DFT results

r2SCAN+rVV10 run on Au_6 cluster adsorbed on a freestanding MoS2 monolayer with a top-side S vacancy concentration of 1/16, lowest-energy flat-lying configuration (remark: the flat form isn't level) finished: shortest Au-Au distance within the cluster = 2.64 Å, shortest distance to a surface S atom = 2.41 Å, net Bader charge on the cluster = 0.08 e, net Hirshfeld spin moment on the cluster = 0.0 μB, adhesion energy against the free cluster frozen in this shape (positive if bound) = 2.79 eV